With DFT (r2SCAN), we obtain for tetragonal Bi₂F₂OSr₂Ti₂ (101) (I4/mmm, No. 139) (outermost layer Sr, subsurface F, Bi, Ti, Bi, F, Sr and TiO and, on the other side, outermost layer TiO, subsurface Sr) a γ_avg of 0.83 J/m² and an azimuthally averaged mean surface stress (tensile > 0) of 0.8 N/m.
Calculations on the (001) surface of Ca5Pt2 (C2/c) (ending in Ca over Ca and CaPt and, on the other side, ending in Ca over CaPt) with DFT (r2SCAN) yield a γ_avg of 0.76 J/m² and an azimuthally averaged mean surface stress (tensile > 0) of 0.9 N/m.
Calculations on rhombohedral ordered Hf₀.₅Zr₀.₅N (10-11) (R-3m, No. 166) (outermost layer Zr, subsurface N and, on the other side, outermost layer N, subsurface Hf) with DFT (r2SCAN) yield a γ_avg of 2.36 J/m² and an azimuthally averaged mean surface stress (tensile > 0) of 0.3 N/m.
Calculations on cubic manganese mononitride (100) (F-43m, No. 216) (outermost layer half a plane of N, subsurface Mn, pattern: 2 of 2 that end so) with DFT (r2SCAN) yield a γ_avg of 2.04 J/m² and an azimuthally averaged mean surface stress (tensile > 0) of -0.9 N/m.
Calculations on the (0001) surface of SrZn5 (P6/mmm) (ending in 3 Zn over SrZn2 and, on the other side, ending in SrZn2 over 3 Zn) with DFT (r2SCAN) yield a γ_avg of 1.10 J/m² and an azimuthally averaged mean surface stress (tensile > 0) of 1.3 N/m.
Calculations on tetragonal CdHg₂ (101) (I4/mmm, No. 139) (outermost layer Cd, subsurface Hg and, on the other side, outermost layer Hg, subsurface Hg) with DFT (r2SCAN) yield a γ_avg of 0.41 J/m² and an azimuthally averaged mean surface stress (tensile > 0) of 0.3 N/m.
With DFT (r2SCAN), we obtain for the (101) surface of Nb5Si3 (I4/mcm) (ending in half a plane of Nb over Si) a γ_avg of 2.67 J/m² and an azimuthally averaged mean surface stress (tensile > 0) of 2.2 N/m.
Calculations on rhombohedral AlSbTeZn (10-11) (R3m, No. 160) (outermost layer Te, subsurface Al and, on the other side, outermost layer Zn, subsurface Sb) with r2SCAN+rVV10 yield a γ_avg of 0.80 J/m² and an azimuthally averaged mean surface stress (tensile > 0) of 0.2 N/m.
Calculations on rhombohedral Al₈C₇Zr (10-11) (R-3m, No. 166) (outermost layer C, subsurface Zr and, on the other side, outermost layer Al, subsurface C, Al, Al, C, Al, C, Al, C, Al and C) with DFT (r2SCAN) yield a γ_avg of 2.12 J/m² and an azimuthally averaged mean surface stress (tensile > 0) of 0.4 N/m.
Calculations on orthorhombic Ag₃F₂Se (011) (Immm, No. 71) (outermost layer F, subsurface Ag and, on the other side, outermost layer Ag, subsurface F) with DFT (r2SCAN) yield a γ_avg of 0.45 J/m² and an azimuthally averaged mean surface stress (tensile > 0) of -0.4 N/m.
With DFT (r2SCAN), we obtain for rhombohedral Cu₂MnS₈Ti₃ (01-12) (R-3m, No. 166) (outermost layer MnTiS₄, subsurface Cu and, on the other side, outermost layer Cu, subsurface Ti₂S₄) a γ_avg of 0.53 J/m² and an azimuthally averaged mean surface stress (tensile > 0) of 0.7 N/m.
With DFT (r2SCAN), we obtain for cubic Sn₃Y (110) (outermost layer YSn, subsurface 2 Sn and, on the other side, outermost layer 2 Sn, subsurface YSn) a γ_avg of 0.57 J/m² and an azimuthally averaged mean surface stress (tensile > 0) of 1.4 N/m.
Calculations on cubic TeV₃ (100) (Pm-3n, No. 223) (outermost layer V, subsurface V₂Te and, on the other side, outermost layer V₂Te, subsurface V) with DFT (r2SCAN) yield a γ_avg of 2.07 J/m² and an azimuthally averaged mean surface stress (tensile > 0) of 2.1 N/m.
With DFT (r2SCAN), we obtain for orthorhombic AgCa₂Pt₂ (101) (Immm, No. 71) (outermost layer Ag, subsurface Ca and, on the other side, outermost layer Ca, subsurface 2 Pt) a γ_avg of 1.06 J/m² and an azimuthally averaged mean surface stress (tensile > 0) of 1.5 N/m.
With DFT (r2SCAN), we obtain for the (100) surface of AgMn4O8 (I4/m) (ending in Ag over O and, on the other side, ending in O over MnO) a γ_avg of 0.79 J/m² and an azimuthally averaged mean surface stress (tensile > 0) of 0.8 N/m.
Calculations on the (0001) surface of Fe2Co2Ge (R-3m) (ending in Ge over Co and, on the other side, ending in Co over Fe) with DFT (r2SCAN) yield a γ_avg of 2.18 J/m² and an azimuthally averaged mean surface stress (tensile > 0) of 1.8 N/m.
With DFT (r2SCAN), we obtain for the (111) surface of CuNiCr4Se8 (F-43m) (ending in Cu over 4 Se and, on the other side, ending in Cr over Ni) a γ_avg of 0.85 J/m² and an azimuthally averaged mean surface stress (tensile > 0) of -0.1 N/m.
With DFT (r2SCAN), we obtain for monoclinic MoSSb₂ (100) (C2/m, No. 12) (outermost layer S, subsurface Sb and, on the other side, outermost layer Sb, subsurface Sb, S and Sb) a γ_avg of 0.46 J/m² and an azimuthally averaged mean surface stress (tensile > 0) of 0.7 N/m.
Calculations on rhombohedral GeLa₈S₄Se₃ (01-12) (R-3m, No. 166) (outermost layer La₄GeSeS₂, subsurface La₄Se₂S₂ and, on the other side, outermost layer La₄Se₂S₂, subsurface La₄GeSeS₂) with r2SCAN+rVV10 yield a γ_avg of 0.80 J/m² and an azimuthally averaged mean surface stress (tensile > 0) of 1.1 N/m.
With r2SCAN+rVV10, we obtain for the (0001) surface of InCr3VTe8 (R3m) (ending in In over 4 Te and, on the other side, ending in V over 3 Te) a γ_avg of 0.52 J/m² and an azimuthally averaged mean surface stress (tensile > 0) of -0.8 N/m.
Calculations on the (10-11) surface of WFe2 (P63/mmc) (ending in 2 Fe over Fe and, on the other side, ending in W over WFe) with DFT (r2SCAN) yield a γ_avg of 3.09 J/m² and an azimuthally averaged mean surface stress (tensile > 0) of 3.0 N/m.
Calculations on tetragonal BeCu₂S₄Si (101) (I-42m, No. 121) (outermost layer half a plane of Be, subsurface S) with DFT (r2SCAN) yield a γ_avg of 0.58 J/m² and an azimuthally averaged mean surface stress (tensile > 0) of -0.6 N/m.
With r2SCAN+rVV10, we obtain for the (10-11) surface of Rb6HgSe4 (P63mc) (ending in half a plane of Rb over Rb and Rb3Se2 and, on the other side, ending in half a plane of Rb over Se) a γ_avg of 0.38 J/m² and an azimuthally averaged mean surface stress (tensile > 0) of 0.0 N/m.
Calculations on the (111) surface of Heusler Pd2HfAl (Fm-3m) (ending in Al over Pd and, on the other side, ending in Pd over Hf) with DFT (r2SCAN) yield a γ_avg of 1.86 J/m² and an azimuthally averaged mean surface stress (tensile > 0) of 0.1 N/m.
Calculations on the (10-11) surface of HfTi6Sn4 (R-3m) (ending in TiSn over Hf and, on the other side, ending in Sn over 2 Ti) with DFT (r2SCAN) yield a γ_avg of 1.56 J/m² and an azimuthally averaged mean surface stress (tensile > 0) of 1.5 N/m.
With DFT (r2SCAN), we obtain for the (100) surface of PbPt2O4 (P-1) (ending in O over O and 3 Pt and, on the other side, ending in O over PbO) a γ_avg of 1.16 J/m² and an azimuthally averaged mean surface stress (tensile > 0) of 1.0 N/m.
With DFT (r2SCAN), we obtain for the (131) surface of SrIn (Fdd2) (ending in 2 Sr over In and, on the other side, ending in Sr over Sr and In) a γ_avg of 0.65 J/m² and an azimuthally averaged mean surface stress (tensile > 0) of 0.2 N/m.
With DFT (r2SCAN), we obtain for the (10-11) surface of Y8SiSe4S3 (R-3m) (ending in half a plane of Y over Se2S2 and, on the other side, ending in half a plane of Y over 2 Y and SiSe2S) a γ_avg of 1.23 J/m² and an azimuthally averaged mean surface stress (tensile > 0) of 0.2 N/m.
With DFT (r2SCAN), we obtain for orthorhombic AlIr₄Sc₃ (001) (Pmmm, No. 47) (outermost layer ScIr, subsurface ScIr and IrAl and, on the other side, outermost layer ScIr, subsurface IrAl) a γ_avg of 2.13 J/m² and an azimuthally averaged mean surface stress (tensile > 0) of 3.0 N/m.
With DFT (r2SCAN), we obtain for tetragonal Al₂PdRu (001) (P4/mmm, No. 123) (outermost layer Al, subsurface Ru and, on the other side, outermost layer Pd, subsurface Al) a γ_avg of 2.02 J/m² and an azimuthally averaged mean surface stress (tensile > 0) of 1.0 N/m.
Calculations on the (10-11) surface of Cr5Al8 (R3m) (ending in 2 Al over 2 Al and Al and, on the other side, ending in Al over Al and 2 Cr) with DFT (r2SCAN) yield a γ_avg of 1.36 J/m² and an azimuthally averaged mean surface stress (tensile > 0) of 1.8 N/m.
With DFT (r2SCAN), we obtain for hexagonal Al₃C₆Zr₄ (10-10) (P6₃/mmc, No. 194) (outermost layer Zr₄C₂, subsurface Zr₂Al₃C₅ and, on the other side, outermost layer Zr₂Al₃C₅, subsurface Zr₂Al₃C₅) a γ_avg of 3.39 J/m² and an azimuthally averaged mean surface stress (tensile > 0) of -0.8 N/m.